bilayer GaS (parallel, AbbA BccB → AbbA CaaC sliding) (ε_biaxial = -2%, registry given bottom first, anions in caps) was studied in optB86b-vdW (remark: not checked against measurements), where its shear DW energy (FK model) equals 0.687 eV/nm, its tensile domain-wall energy per unit length in the FK model equals 1.132 eV/nm and its width of a tensile stacking boundary according to the Frenkel-Kontorova model equals 7.51 nm.